Computed values

Hf2SnS3Se3 in P3m1, +3% biaxial strain in the (0001) plane, other dimensions held by rVV10 (remark: without LO-TO splitting) → highest Γ-point phonon frequency 304 cm-1